Simulation summary

| Formula | Theory | Minimum bond length from adsorbed-species carbon to surface ruthenium [Å] | Maximum C-H bond length within the adsorbate [Å] | Longest C–C bond in the adsorbed species [Å] |
|---|---|---|---|---|
| CH2CHCHCH adsorbed on Ru(10-11) | rev-vdW-DF2 | 2.04 | 1.13 | 1.47 |